Simulation summary

When NbSeS in P-6m2 is calculated with PBE+D3(BJ), the mean atomic volume is 19.9 Å³/atom.
When HfZrO4 in P-4m2 (-1.2% biaxial strain parallel to (001)) is calculated with GW (G0W0@PBE), the calculated Eg is 5.94 eV.
We ran DFT-PBE on CoRuAl2 in Fm-3m and found that its compression modulus is 191 GPa.
When CdMg3SSe3 in R3m is calculated with GLLB-SC, the direction-averaged hole mass mh (harmonic mean) is 0.570 m0.
We ran DFT-PBE on Pb3ZrTi2O9 in P4mm (+1.5% biaxial strain parallel to (001)) and found that its direction-averaged hole mass mh (harmonic mean) is 0.579 m0, its elastic strain energy is 1.954 meV atom⁻¹ and its mean in-plane stress (negative in compression) is 1.129 GPa.
When GaTaC2 in P3m1 is calculated with rSCAN, the mean density of states in a window of roughly ±0.4 eV centred on EF is 0.262 states/eV per atom.
We ran revPBE on ScGaN2 in P3m1 and found that its formation energy is -1.10 eV/atom.
When BaHfO2Cl2 in P4mm is calculated with DFT-PBE (remark: doubtful: it includes the strain energy of another functional's geometry), the formation energy is -2.70 eV/atom.
When In2TeSe in R3m is calculated with DFT-PBE (remark: doubtful: the gap is so narrow that the bands may be crossed or inverted), the calculated Eg^dir is 0.045 eV.
When Ba2InNbO6 in P4/mmm (+3% (001) biaxial strain, out-of-plane dimension fixed) is calculated with DFT-r2SCAN (remark: doubtful), the CBM effective mass is 0.50 m0.
When KBiTi2O6 in Pmm2 is calculated with DFT-PBEsol, the CBM effective mass is 1.19 m0.
When ScLuAl2O6 in I-42m is calculated with DFT-r2SCAN, the mean atomic volume is 9.6 Å³/atom.
When Co4ZnGe3 in R3 is calculated with MACE-MPA-0 (machine-learned potential), the mean atomic volume is 12.4 Å³/atom.
We ran DFT-PBEsol on LuIr2Si2 in I4/mmm (on the lattice of LaIr2Si2) and found that its mean density of states in a window of roughly ±0.2 eV centred on EF is 0.322 states/eV per atom, its intraband plasma frequency ωp (isotropic average) is 4.237 eV, its unscreened plasma energy in the basal plane is 3.647 eV, its Drude plasma frequency for light polarized along c is 5.220 eV, its ρ0λ averaged over transport directions is 18.03 10⁻¹⁶ Ω m² and its (ρλ)_ab is 22.38 10⁻¹⁶ Ω m².
When KScTi2O6 in Amm2 (lattice parameters set to KScZr2O6 values) is calculated with DFT-r2SCAN, the direction-averaged hole mass mh (harmonic mean) is 1.793 m0.
When VWN2 in P63/mmc is calculated with DFT-PBE, the formation energy is -0.69 eV/atom.